Simulation summary

With SevenNet-l3i5 (machine-learned potential), we obtain for La4NiPt5Mn2Si8 in Fmm2 a mean atomic volume of 18 A^3/atom.
With PBEsol, we obtain for YMnCrSi2 in I-4m2 a density of states within about 0.4 eV of the Fermi energy of 0.925 states/eV per atom, a spin polarization near EF of 12.79 % and a maximum local spin moment of 1.908 μ_B.
With rev-vdW-DF2, we obtain for the point defect Sb_Te in tellurium (Te) in Pm-3m (sublattice concentration 1/64) (remark: doubtful: it includes the strain energy of another functional's geometry) a substitutional energy of -0.2 eV.
Calculations on the (001) face of Ba2PbF6 in Immm (19.2 Å thick film) with PBEsol+D3(BJ) yield a calculated smallest valence-to-conduction band gap at the same k-point of 4.972 eV.